Task: estimate the r2SCAN result for the (100) surface of WSi2 (tungsten silicide) (No. 139) (C11b structure, 16.1 Å slab, relaxed in the 1×1 cell, cut between atomic planes 1.61 Å apart, with W and Si outermost on both sides, for the W atom 0.48 Å below the outermost atom).
Answer: outward displacement from the bulk site -0.14 Å, lateral displacement from the bulk site 0.02 Å, Bader charge 0.18 e and shortest W-Si distance 2.514 Å

Task: estimate the r²SCAN-D4//ωB97X-D3(BJ) result for gaseous MoCl4(OMe)⁻ (triplet, anion of: tetrachloro(methoxo)molybdenum) (remark: the singlet is spin-contaminated, so the true gap is probably about twice this).
Answer: electronic energy of the singlet relative to the triplet 0.39 eV

Q: What does r²SCAN-D4//ωB97X-D3(BJ) give for the gas-phase dissociative electron attachment e⁻ + SFCl → SCl + F⁻ (remark: not checked against measurements)?
A: The thermochemical threshold energy at 0 K is 0.21 eV.

Task: estimate the RPBE//r²SCAN+rVV10 result for the reaction SiMe3(NMe2) → SiMe3* + NMe2* (dissociative adsorption) on non-crystalline Al2O3 with an adsorbate-free surface (1.11 nm² cell) (remark: not checked against measurements; one patch of a glass that a learned potential made).
Answer: adsorption energy before reaction (negative if bound) -0.78 eV, reaction energy (from the separated reactants to the product) -0.75 eV and reaction energy (from the separated reactants to the product, at the best site found) -1.33 eV